crystal; space group; functional; remark; mixing energy relative to BaPbO3 and SrPbO3 in the I4/mcm structure [meV per atom]
tetragonal ordered Ba0.5Sr0.5PbO3; #121; HSE06; doubtful: the cell and its end members may not have kept one structure; 2.158